DFT results

baddeleyite-type HfO2, Sn atom occupying a Hf lattice site paired with a La atom occupying a Hf lattice site, charge 0, spin 1/2, about C1 symmetry, nucleus: Hf with 7 O at 2.03 to 2.21 Å, 2.18 Å from the atom with the most spin
functional: r2SCAN on HSE06 geometries
net spin on the atom (in its Voronoi cell): -0.006 electrons